Simulation summary

Q: What does PBE0-D3(BJ) give for the gas-phase reaction SiF3(Me-amd) → SiF3 + Me-amd (Me-amd: N,N'-dimethylacetamidinato)?
A: The shortest Si-N bond length to the leaving ligand in the reactant is 1.788 Å, the r_max(Si–N), leaving ligand, reactant is 1.984 Å, the cumulative Wiberg-Mayer bond order of the leaving ligand to the remaining fragment is 1.05, the Bader charge of the leaving ligand in the reactant is -0.71 e and the vertical bond dissociation energy, electronic energy only is 538 kJ/mol.

Q: What does PBE0-D3(BJ) give for the gas-phase reaction SiF3(iPr-amd) → SiF3 + iPr-amd (iPr-amd: N,N'-diisopropylacetamidinato)?
A: The shortest Si-N bond length to the leaving ligand in the reactant is 1.797 Å, the r_max(Si–N), leaving ligand, reactant is 1.971 Å, the cumulative Wiberg-Mayer bond order of the leaving ligand to the remaining fragment is 1.07, the Bader charge of the leaving ligand in the reactant is -0.70 e and the vertical bond dissociation energy, electronic energy only is 547 kJ/mol.